{"compound": "Cu2AlCrO4", "space_group": "No. 164", "method": "r2SCAN+U shifted to the HSE06 gap", "direct absorption onset at α = 1 μm⁻¹ [eV]": 3.84, "calculated E_onset − Eg [eV]": 0.29, "direct absorption onset at α = 10 μm⁻¹ [eV]": 4.03, "linear absorption coefficient (direct transitions, 589 nm) [per μm]": 0.00, "ideal PCE at 0.5 μm absorber thickness (direct transitions only) [%]": 0.2}
{"compound": "C4H10N2O", "space_group": "P21/c", "method": "r2SCAN+rVV10", "m*_DOS (electrons) [m0]": 11, "effective density of states at the conduction band edge at 300 K [cm^-3]": 9.2e+20, "energy of the next conduction band above the lowest one [eV]": 0.00, "hole effective mass [m0]": 22, "hole DOS effective mass [m0]": 21, "Nv at 300 K [cm^-3]": 2.4e+21}
{"compound": "La2ScAu3Ge4", "space_group": "No. 115", "method": "r²SCAN", "Re εr at 633 nm wavelength": 7.3, "imaginary part of the relative permittivity at 633 nm": 21}
{"compound": "KCrOsO6", "space_group": "P312", "method": "r²SCAN", "shear modulus [GPa]": 25.9, "modulus of elasticity [GPa]": 67.3, "Poisson's ratio σ": 0.30, "mass per unit volume [g/cc]": 4.74, "B [GPa]": 40.4, "A^U": 3.2}